RPBE//rev-vdW-DF2 predicts that HCOOH(ads) → CHOH(ads) + O(ads) on Me-amd-precovered (2.5 nm⁻²) Rh(111) (1.57 nm² cell, Me-amd: N,N'-dimethylacetamidinate) (remark: the barrier may be too high, as the path starts above the reactants' lowest state; any barrier to entering the layer is left out) has an E_TS relative to the gas-phase reactant of 1.43 eV.
r2SCAN+rVV10//rev-vdW-DF2 predicts that the reaction MoCp(CO)2(NO)* → MoCp(CO)2* + NO* on Mo(110) precovered with 11.4 O per nm² (1.75 nm² cell) (remark: the same calculation in rev-vdW-DF2 missed its lab check on clean surfaces' barriers; the layer has a lower arrangement that the search missed; the layer rearranges into a higher form than its reference, and a lower one may exist) has an E_TS relative to the gas-phase reactant of -2.69 eV and a difference in gas-referenced transition-state energy between the covered and clean surfaces (covered − clean) of 3.57 eV.
optB88-vdW//rev-vdW-DF2 predicts that CH₃CH₂I* → CH₃CHI* + H* on Ru(0001) precovered with 9.8 O/nm² (1.02 nm² cell) (remark: the same calculation in rev-vdW-DF2 missed its lab check on clean surfaces' barriers; the layer rearranges into a higher form than its reference, and a lower one may exist; any barrier to entering the layer is left out) has an E_TS relative to the gas-phase reactant of 0.16 eV.
RPBE//rev-vdW-DF2 predicts that the reaction Ir(EtCp)(cod)* → Ir(cyclo[CCH2CH2CHCHCH2CH2CH])(EtCp)* + H* on Ir(211) precovered with 7.7 CO per nm² (1.82 nm² cell, cod: 1,5-cyclooctadiene) (remark: the barrier may be too high, as the path starts above the reactants' lowest state; any barrier to entering the layer is left out) has an E_TS relative to the gas-phase reactant of 3.69 eV.